Computed values

Crystal	Case	Theory	Remark	Result
Pca2_1 HfO2 (001) slab in vacuum (6 cation layers)	biaxially strained by -1.5%, bare surfaces, polar axis [001], surface polarity assigned as cut	HSE06 on r²SCAN+rVV10 geometries	not checked against measurements; the film left that phase as it relaxed, and what it became depends on the search; the k-mesh can miss a band edge	ionization potential E_vac − E_VBM at the positively polarized surface 8.31 eV; IE of the P⁻ face 8.31 eV; electron affinity (positive polarization face) 2.98 eV; depth of the conduction band minimum below the vacuum level of the negative polar face 2.99 eV; computed bandgap energy (counting any surface states) 5.3 eV
suspended 12-cation-layer-thick TiO2 membrane cut parallel to the (110) plane of anatase (I41/amd)	surface loading of 1 H2O for every 25 Å² of each face	HSE06 on r²SCAN+rVV10 geometries	this method missed its lab check; sensitive to the arrangement of H; the k-mesh can miss a band edge	IE from the bulk valence band edge (two-face mean) 8.69 eV